Sc3SbTe3 in I4132 / r2SCAN+rVV10 / Te 5s PDOS per atom integrated over occupied states: 1.8 / Te 5s-band center vs. EF (occupied states): -11.23 eV / Te 5p PDOS per atom integrated over occupied states: 4.6 / Te 5p-band center vs. EF (occupied states): -2.78 eV
K2PdRh2O6 in C2/m / DFT-r2SCAN / calculated VBM–CBM gap: 1.06 eV
orthorhombic GaTeF in Pnnm, orthorhombic / r2SCAN+rVV10 / B0: 28 GPa
rhombohedral La8Bi4AsTe3 in R-3m, rhombohedral / r2SCAN+rVV10 / calculated band gap with SOC: 0.00 eV
MgZn2-type ScFe2 / DFT-r2SCAN / calculated VBM–CBM gap: 0.00 eV
orthorhombic Sr2AlTiS5 in Cmc2_1, orthorhombic / DFT-HSE06 / max. abs. magnetic moment per Ti atom (within atomic spheres): 0.80 μ_B
ScAgAu2Ga2 in P-3m1 / DFT-r2SCAN / volume per atom: 17.7 Å³/atom
monoclinic Ba2CaLaS4 in P2/m, monoclinic / r2SCAN+rVV10 / volume per atom: 27.9 Å³/atom
W3MoTe4Se4 in P3m1 / r2SCAN+rVV10 / calculated smallest valence-to-conduction band separation at the same k-point: 0.63 eV / calculated band gap with SOC: 0.40 eV
orthorhombic CsSrScF6 in Imma, orthorhombic / DFT-HSE06 / calculated smallest valence-to-conduction band separation at the same k-point: 8.45 eV / calculated band gap with SOC: 8.44 eV
trigonal Ca6N3HCl2 in P-3m1, trigonal / DFT-r2SCAN / NN Ca–N separation: 2.42 Å / NN Ca–H separation: 2.67 Å / NN Ca–Cl separation: 2.94 Å
Ca2Pt4CuGe3 in P-4m2 / DFT-r2SCAN / formation energy: -0.79 eV/atom
monoclinic CrP2 in C2/m, monoclinic / DFT-r2SCAN / interband part of Im ε(ω) at a photon energy of 3 eV: 19 / interband part of Im ε(ω) at a photon energy of 5 eV: 23
orthorhombic La3P2Te in Immm, orthorhombic / r2SCAN+rVV10 / interband part of Im ε(ω) at a photon energy of 0.5 eV: 1.5 / interband part of Im ε(ω) at a photon energy of 0.75 eV: 0.77 / interband part of Im ε(ω) at a photon energy of 1 eV: 0.40 / interband part of Im ε(ω) at a photon energy of 1.25 eV: 0.28 / interband part of Im ε(ω) at a photon energy of 1.5 eV: 0.18 / interband part of Im ε(ω) at a photon energy of 2 eV: 4.2
tetragonal La2ScIr4Si3 in P-4m2, tetragonal / DFT-r2SCAN / ρλ along the worst axis: 25.9 ×10⁻¹⁶ Ω m²
orthorhombic Mg6RhAu5 in Cmmm, orthorhombic / DFT-r2SCAN / 400–700 nm absorption cross section per volume of a sphere in water in the small-particle limit: 14 μm²/μm³ / 700–1350 nm absorption cross section per volume of a sphere in water in the small-particle limit: 2.8 μm²/μm³
orthorhombic GaSb3Se6 in Cmc2_1, orthorhombic, 121Sb Mössbauer spectroscopy / r2SCAN+rVV10 / site-averaged isomer shift δIS (rel. to InSb): -5.98 mm/s
monoclinic Cs6AuCl5 in C2/m, monoclinic / r2SCAN+rVV10 / ΔE_hull: 53 meV per atom / cohesion energy: 3.21 eV/atom / density: 3.85 g/cm3 / heat of formation with spin-orbit effects included: -1.941 eV/atom
monoclinic LiTlBaCl4 in P2_1/m, monoclinic / r2SCAN+rVV10 / avg. Bader charge (Li): 0.89 e / avg. Bader charge (Tl): 0.77 e / avg. Bader charge (Ba): 1.60 e / avg. Bader charge (Cl): -0.81 e
tetragonal Hf3Pd12Cu in P4/mmm, tetragonal / DFT-r2SCAN / density of states at the Fermi level with spin-orbit coupling: 0.39 per eV per atom
Tl2MoO4 in C2 / DFT-r2SCAN / elastic stiffness C44: 10.9 GPa / elastic stiffness C55: 10.5 GPa / elastic stiffness C66: 8.7 GPa / elastic stiffness C15: -1.3 GPa / elastic stiffness C25: -1.0 GPa / elastic stiffness C35: -3.4 GPa
BaAg2InGa in Imm2 / DFT-r2SCAN / reflectance at a wavelength of 450 nm: 59 % / reflectance at a wavelength of 550 nm: 64 % / reflectance at a wavelength of 633 nm: 62 % / reflectance at a wavelength of 650 nm: 64 %
cubic CaRh3C in Pm-3m, cubic / DFT-r2SCAN / interband part of Im ε(ω) at a photon energy of 3 eV: 14 / interband part of Im ε(ω) at a photon energy of 5 eV: 5.8
orthorhombic MgFeB4 in Cmmm, orthorhombic / DFT-r2SCAN / magnetic moment per atom: 0.00 μB/atom
monoclinic Ca8NiAu2 in C2/m, monoclinic / DFT-r2SCAN / avg. Bader charge (Ca): 0.98 e / avg. Bader charge (Ni): -2.40 e / avg. Bader charge (Au): -2.74 e
Ti4RhIr in C2/m / DFT-r2SCAN / wavelength at the reflectance minimum: 700 nm / reflectance at the local minimum of the reflection spectrum: 57 %
rhombohedral LiErSeS in R3m, rhombohedral / DFT-HSE06 (remark: 4f levels left out) / calculated smallest valence-to-conduction band separation at the same k-point: 3.81 eV
EuTc2O8 in P-3m1, 151Eu Mössbauer spectrum / r2SCAN+rVV10 / chemical isomer shift of europium with respect to EuF3: -8.0 mm/s
tetragonal Y2Ni4IrAs3 in P-4m2, tetragonal / DFT-r2SCAN / avg. Bader charge (Y): 1.77 e / avg. Bader charge (Ni): -0.19 e / avg. Bader charge (Ir): -0.86 e / avg. Bader charge (As): -0.64 e
PbInPuBr6 in P-31c / r2SCAN+U / formation energy: -1.40 eV/atom
monoclinic CaSeO3 in P2_1, monoclinic / DFT-r2SCAN / elastic stiffness C46: -3.3 GPa
Ca2PdZn3 in R-3m / DFT-r2SCAN / color coordinate L*: 88 / a* value: -2 / CIELAB b* (+ yellow, − blue): 8 / CIELAB chroma C*: 9